Calculations on SnZnCa(001) surface in Pnma (15.9 Å film) with DFT-HSE06 yield a calculated bandgap of 0.00 eV.